Simulation summary

Crystal, Symmetry, System, Functional, Remark, Result
CaP₂O₄H₄, "C2/c, No. 15", "neutral P vacancy defect, 44-atom cell, from the pure elements", DFT (r2SCAN), doubtful: it includes the strain energy of another functional's geometry, formation enthalpy 2.53 eV
cotunnite plumbous chloride(001) slab, "Pnma, No. 62", 19.9 Å film, DFT-PBEsol, -, CBM depth below vacuum 4.27 eV
HgZn₃Se₂Te₂, "P3m1, No. 156", "In replacing Zn (next to 4 Se), 1 in 12", r2SCAN+rVV10, -, substitution energy E_sub 0.99 eV
cubic K₂LiAlH₆, -, "neutral Li vacancy defect, 40-atom cell, from the pure elements", hybrid DFT (HSE06), doubtful: it includes the strain energy of another functional's geometry, formation enthalpy 3.33 eV